Calculated properties

Calculations on AlMe3 adsorbed on bare tetragonal SrTiO3(001), SrO-ended (coverage 0.83 per nm², intact) with rev-vdW-DF2//r2SCAN+rVV10 (remark: not checked against measurements; the real surface's reconstruction is left out) yield an E_ads (vs. ½ Al2Me6) of -2.36 eV.
With DFT (r2SCAN), we obtain for Ti at the Σ3 (111)[1-10] symmetric tilt grain boundary in bcc W (most stable interstitial site, one solute atom per 0.70 nm²) (remark: this method missed its lab check) a segregation energy ΔE_seg from a bulk W substitutional site (negative if bound) of 1.14 eV.
Calculations on MoCl5 adsorbed on bare TiC(100) (1.21 nm² cell) with rev-vdW-DF2//r2SCAN+rVV10 (remark: not checked against measurements) yield an adsorption energy of the intact molecule, negative when bound of -4.02 eV.
Calculations on SiH4 adsorbed on (110) face of silicon in which every outermost atom carries one hydrogen atom (1.25 nm² cell) with HSE06-D3(BJ)//r2SCAN+rVV10 (remark: not checked against measurements) yield an adsorption energy of the intact molecule, negative when bound of -0.21 eV.
Calculations on a pair of neutral K and Zn atoms in vacuum (lowest electronic state found, relative to the separate atoms) with scalar-relativistic MP2 (remark: not checked against measurements) yield a two-body interaction energy at 0.2 Å separation of 10646.8 eV, a two-body interaction energy at 0.25 Å separation of 6534.0 eV, a two-body interaction energy at 0.3 Å separation of 4203.7 eV, a two-body interaction energy at 0.35 Å separation of 2844.8 eV, a two-body interaction energy at 0.4 Å separation of 2018.0 eV and a two-body interaction energy at 0.45 Å separation of 1482.5 eV.
With harmonic transition-state theory on rev-vdW-DF2, we obtain for the reaction SiI2CH3* → SiICH3* + I* on Si-terminated TiSi(210) (axes b < c < a) (remark: this method missed its lab check on barriers) a decadic logarithm of the forward rate coefficient in s⁻¹ at 200 °C of 12.3, a decadic logarithm of the forward rate coefficient in s⁻¹ at 300 °C of 12.4, a decadic logarithm of the forward rate coefficient in s⁻¹ at 400 °C of 12.4 and a 300 °C reverse rate constant per site at unit coverages, log10(k/s⁻¹) of 12.5.
Calculations on wurtzite AlN containing 33.3 at.% gadolinium relative to total cations ((0001) film at +1% biaxial strain, one quasi-random Al32Gd16N48 cell) with r2SCAN+rVV10 yield a mass density ρ of 5.455 g/cm3, an effective polar phonon frequency normal to the c axis of 516 cm-1 and an effective polar optical phonon frequency parallel to the c axis of 427 cm-1.
With DFT (PBEsol), we obtain for the asymmetric 27.8° grain boundary (2 -8 7)/(-10 4 1) (Σ13) in CsCl-type RhAl (remark: not checked against measurements; a lower structure may exist) a grain boundary energy of 1.76 J/m^2.
Calculations on a shorted capacitor of polar (Pca21) Hf0.5Zr0.5O2 (001) between Si-ended MoSi2(001) electrodes (8 cation planes thick, ordered alloy, tetragonal MoSi2 strained to fit the film, abrupt single-domain model, polarization counted from cubic fluorite, polarized from bottom to top, with one O moved from the film's outermost layer into the electrode at the top interface, one per 53 Å², neutral cell, planes counted from the interface that the polarization points away from) with r2SCAN+rVV10 (remark: not checked against measurements) yield a cation–anion polar displacement along the film normal in cation plane 2 of 0.29 Å, a cation–anion polar displacement along the film normal in cation plane 3 of 0.30 Å, a cation–anion polar displacement along the film normal in cation plane 4 of 0.31 Å, a cation–anion polar displacement along the film normal in cation plane 5 of 0.31 Å, a cation–anion polar displacement along the film normal in cation plane 6 of 0.32 Å and a cation–anion polar displacement along the film normal in cation plane 7 of 0.32 Å.
With DFT (PBEsol), we obtain for polar orthorhombic (Pca21) Hf0.5Zr0.5O2 with Al on 6.25% of the cation sites and compensating vacancies on 1.56% of the O sites ((001) film at 0% biaxial strain, one quasi-random Hf15Zr15Al2O63 cell, uniform polarization reversal with oxygen crossing the cation planes, through Pbcm) (remark: the same calculation in r2SCAN+rVV10 missed its lab check; real films switch at far lower fields) an intrinsic coercive field from the maximum slope of the switching path, forward of 17.8 MV/cm and an Ec,int from the path's maximum slope, backward direction of 14.9 MV/cm.
With DFT (r2SCAN), we obtain for a F dopant on an O site in quartz (SiO2) (space group P3_221) (net spin 1 μB at charge 0 and 0 μB at charge -1, in a metastable form at charge 0) (remark: one charge is never the lowest (negative U); it has rearranged away from the named sites) a mass-weighted lattice relaxation ΔQ between the 0 and -1 charge states of 7.99 amu^½ Å and a largest atom displacement on changing charge state, 0/-1 of 0.86 Å.
With optB88-vdW//rev-vdW-DF2, we obtain for Pt(cyclo[C(CH2)CHCHCHCH])(CH3)3 adsorbed on Si-terminated PtSi(011) (axes b < a < c) (remark: the same calculation in rev-vdW-DF2 missed its lab check; a pose with a barely broken bond is lower; some starts fell apart, so it may be short-lived) a formation energy referenced to solid Pt and gas-phase CH4 and H2 of 8.46 eV.